formula & system & theory & remark & result \\
\hline
supported W_3 cluster on bare β-phase Mo$_2$N(001) & lowest-energy flat-lying configuration & PBEsol & - & min. d(W–W), intracluster 2.52 angstrom; distance to the nearest surface N atom 1.95 angstrom; Q$_{Bader}$ of the cluster 0.05 e; cluster net spin magnetic moment from Hirshfeld analysis 0.0 μB; cluster–substrate binding energy excluding the relaxation of the detached cluster (positive = bound) 13.46 eV \\
clean α-Al$_2$O$_3$(0001) surface with an adsorbed W_5 cluster & lowest-energy flat-lying configuration & r2SCAN+rVV10 & the flat form isn't level & min. d(W–W), intracluster 2.27 angstrom; distance to the nearest surface O atom 2.03 angstrom; Q$_{Bader}$ of the cluster 0.40 e; cluster net spin magnetic moment from Hirshfeld analysis 1.3 μB; cluster–substrate binding energy excluding the relaxation of the detached cluster (positive = bound) 9.36 eV \\
tungsten cluster (n = 4) on a bare TiN(100) substrate & lowest in energy among the heaped or upright isomers & r2SCAN+rVV10 & the program warned about an electronic state & min. d(W–W), intracluster 2.42 angstrom; distance to the nearest surface N atom 2.02 angstrom; Q$_{Bader}$ of the cluster 0.19 e; cluster net spin magnetic moment from Hirshfeld analysis 0.5 μB; cluster–substrate binding energy excluding the relaxation of the detached cluster (positive = bound) 8.06 eV \\
a 3-atom W cluster on Ir(111) & lowest flat-lying form & r2SCAN+rVV10 & - & min. d(W–W), intracluster 2.50 angstrom; distance to the nearest surface Ir atom 2.50 angstrom; Q$_{Bader}$ of the cluster 1.74 e; cluster net spin magnetic moment from Hirshfeld analysis 0.0 μB; cluster–substrate binding energy excluding the relaxation of the detached cluster (positive = bound) 13.91 eV \\
tungsten cluster (n = 4) on a bare TiC(100) substrate & lowest-energy flat-lying configuration & r2SCAN+rVV10 & - & min. d(W–W), intracluster 2.44 angstrom; distance to the nearest surface C atom 1.96 angstrom; Q$_{Bader}$ of the cluster 0.97 e; cluster net spin magnetic moment from Hirshfeld analysis 2.2 μB; cluster–substrate binding energy excluding the relaxation of the detached cluster (positive = bound) 12.47 eV \\
monolayer WS$_2$ with an adsorbed W_6 cluster & lowest in energy among the heaped or upright isomers & r2SCAN+rVV10 & - & min. d(W–W), intracluster 2.42 angstrom; distance to the nearest surface S atom 2.32 angstrom; Q$_{Bader}$ of the cluster 1.71 e; cluster net spin magnetic moment from Hirshfeld analysis 1.2 μB; cluster–substrate binding energy excluding the relaxation of the detached cluster (positive = bound) 5.90 eV \\
3-atom W nanocluster on the Si(100)-(2×1) surface whose dimer atoms are each terminated by one F & lowest-energy motif found, surface reactions not excluded & r2SCAN+rVV10 & an atom lies within the surface; it reacts with the surface, and a lower structure may well be missing & min. d(W–W), intracluster 2.53 angstrom; distance to the nearest surface F atom 1.87 angstrom; Q$_{Bader}$ of the cluster 1.23 e; cluster net spin magnetic moment from Hirshfeld analysis 0.0 μB; cluster–substrate binding energy excluding the relaxation of the detached cluster (positive = bound) 11.92 eV \\
a 4-atom W cluster on monolayer 1T-PtSe2 & lowest flat-lying form & r2SCAN+rVV10 & the flat form isn't level & min. d(W–W), intracluster 2.35 angstrom; distance to the nearest surface Se atom 2.41 angstrom; Q$_{Bader}$ of the cluster 1.51 e; cluster net spin magnetic moment from Hirshfeld analysis 0.2 μB; cluster–substrate binding energy excluding the relaxation of the detached cluster (positive = bound) 5.06 eV \\
a 2-atom W cluster on α-cristobalite SiO2(101) with 4.9 Si-CH3 per nm² & lowest flat-lying form & r2SCAN+rVV10 & - & min. d(W–W), intracluster 2.11 angstrom; distance to the nearest surface H atom 2.40 angstrom; Q$_{Bader}$ of the cluster 0.12 e; cluster net spin magnetic moment from Hirshfeld analysis 0.1 μB; cluster–substrate binding energy excluding the relaxation of the detached cluster (positive = bound) 0.61 eV \\
tungsten cluster (n = 6) on a bare GaN(10$\bar{1}$0) substrate & lowest-energy flat-lying configuration & r2SCAN+rVV10 & the flat form isn't level & min. d(W–W), intracluster 2.31 angstrom; distance to the nearest surface N atom 1.88 angstrom; Q$_{Bader}$ of the cluster 2.00 e; cluster net spin magnetic moment from Hirshfeld analysis 2.2 μB; cluster–substrate binding energy excluding the relaxation of the detached cluster (positive = bound) 14.34 eV \\